| Compound | Space group | Method | Result |
|---|---|---|---|
| thallium gold chloride TlAuCl2 | Pa-3 | r2SCAN meta-GGA | G-modulus 3 GPa; Young modulus 7 GPa |
| sodium bismuth cadmium oxide Na3BiCdO5 | P-1 | r2SCAN meta-GGA | volume 13 Å³ per atom |
| calcium manganese oxide Ca3MnO4 | C2/m | r²SCAN+U | transport spin polarization for the optimal current direction 0.0 %; maximum altermagnetic splitting ΔE_max 0.00 eV; avg. altermagnetic splitting ΔE_avg 0.000 eV |
| Pb2VO2F5 | P-1 | HSE06 hybrid DFT | calculated direct band gap 3.95 eV |